pristine p(2×2)-reconstructed Si(100) with buckled dimers, surface Si atom (bonded to 3 Si, and to Hf of the adsorbate; 0.3 Å below the adsorbate-free surface's top heavy atom) beside the adsorbed product of the step Hf(NEtMe)4 → Hf(NEtMe)3* + NEtMe*, adsorbate coverage of 0.85 per nm² by r²SCAN+rVV10 (remark: the product may have lower forms) => shortest bond length Si-Si 2.35 Å, longest bond length Si-Si 2.39 Å, bond length Si-Hf (to the adsorbate) 2.66 Å